Computed values

Formula; Functional; Remark; Result
O on N's site beside O on N's site in free-standing monolayer h-BN; rev-vdW-DF2; "depends on the cell's size; not checked against measurements"; formation energy when neutral (from O2 gas and N2 gas) 0.65 eV
As substitutional at the W site of freestanding single-layer 2H-WS2; HSE06; not checked against measurements; formation energy when neutral (from solid As and bcc W) 6.00 eV
isolated zirconium adatom on an unsupported 2H-MoSe2 monolayer; r²SCAN+rVV10; "the same atoms are lower as another defect; not checked against measurements"; formation energy of the neutral defect relative to hcp Zr 3.56 eV